gas-phase abstraction Ru(CH2CHCHCH2)(PhEt) + OH → Ru(cyclo[C(CHCH3)CHCHCHCHCH])(CH2CHCHCH2) + H2O, PhEt: ethylbenzene / ωB97X-D3(BJ) / charge on Ru in the first product from Hirshfeld population analysis 0.33 e / O-H distance (new bond, second product) 0.96 Å / MBO of the newly formed O–H bond in product 2 1.00 / O Hirshfeld charge (product 2) -0.33 e
gas-phase reaction RuO4 + Si(OSiH3)3 → RuO3 + Si(O)(OSiH3)3, second reactant: a molecular model of an E′ centre, which is a threefold Si with an unpaired electron; surface modeled: silica / ωB97X-D3(BJ) / charge on Ru in the first product from Hirshfeld population analysis 0.79 e / Si-O distance (new bond, second product) 1.67 Å / MBO of the newly formed Si–O bond in product 2 1.19 / q_Hirshfeld(Si) at the reaction site in the second product 0.61 e
oxygen atom transfer between RuO₄ and CO to give RuO₃ and CO₂ in the gas phase / ωB97X-D3(BJ) / charge on Ru in the first product from Hirshfeld population analysis 0.79 e / C-O distance (new bond, second product) 1.16 Å / MBO of the newly formed C–O bond in product 2 2.11 / C Hirshfeld charge (product 2) 0.35 e
gas-phase abstraction Ru(PhEt)(chd) + H → Ru(cyclo[C(CH2CH2)CHCHCHCHCH])(chd) + H2, PhEt: ethylbenzene, chd: 1,3-cyclohexadiene / ωB97X-D3(BJ) / charge on Ru in the first product from Hirshfeld population analysis 0.32 e / r(H-H) for the newly formed bond in product 2 0.76 Å / MBO of the newly formed H–H bond in the second product 1.00
the gas-phase abstraction Ru(EtCp)(dmpd) + CH3 → Ru(cyclo[C(CH2CH2)CHCHCHCH])(dmpd) + CH4, dmpd: 2,4-dimethylpentadienyl / ωB97X-D3(BJ) / charge on Ru in the first product from Hirshfeld population analysis 0.38 e / C-H distance (new bond, second product) 1.10 Å / MBO of the newly formed C–H bond in product 2 1.00 / C Hirshfeld charge (product 2) -0.17 e